second transition state for Si–Ge bond breaking in SiGe wet etching by aqueous HF with H₃O⁺ (cluster model Si(GeH₃)₂(OH)-GeH₃), 3 further explicit waters, etchant at 1 mol/L, its parts already together, associative path; at this point: Si-Ge breaks and H transfer by ωB97M-V/SMD//B3LYP-D4 → Wiberg index of the scissile Si–Ge bond to the leaving group 0.21, intrinsic atomic orbital partial charge on the central silicon atom 1.10 e, IAO atomic charge on the departing Ge atom -0.28 e
Si-Ge bond oxidation intermediate of SiH₂(GeH₃)-GeH₃ (cluster model of SiGe) with HO₂⁻ in aqueous solution, 4 further explicit waters, etchant at 1 mol/L, multistep oxidation; at this point: adduct by ωB97M-V/SMD//B3LYP-D4 → Wiberg index of the scissile Si–Ge bond to the leaving group 0.92, intrinsic atomic orbital partial charge on the central silicon atom 0.58 e, IAO atomic charge on the departing Ge atom 0.15 e, WBI of the newly formed Si–O bond 0.38